Calculated properties

tetragonal TiVCo4Sn2 in P4/mmm, 1 + 1 superlattice by LDA -> calculated band gap Eg 0.00 eV
CsKNa2Au4 in Pmmm, 1 + 1 superlattice by r2SCAN -> average volume per atom 27.4 Å^3/atom
hexagonal WRe3 in P-6m2 by PBEsol -> heat of formation 0.14 eV per atom
trigonal BaAl2PbSi in P3m1 by r2SCAN (remark: doubtful: it includes the strain energy of another functional's geometry) -> heat of formation -0.25 eV per atom
trigonal CdZn3SeSTe2 in P3m1, 3 + 3 superlattice by LDA -> heat of formation -0.46 eV per atom
MoWS3Se in P3m1, 1 + 1 superlattice by LDA -> calculated band gap Eg 0.66 eV
orthorhombic PdRh in Pmmn, 2 + 2 superlattice by PET-OMAD-S (machine-learned potential) -> average volume per atom 14.0 Å^3/atom
trigonal AlGaSb2 in P3m1, 4 + 4 superlattice by r2SCAN -> calculated band gap Eg 0.54 eV